When the mean line of the regular Si atoms inside the Si in a stack of structural model 2 of SiO₂ on (110)-oriented Si is calculated with r2SCAN ΔSCF on HSE06 geometries (remark: one small model of the interface), the core-level Si 2p binding energy (from the valence band maximum of Si, calibrated to one measured line) is 99.27 eV.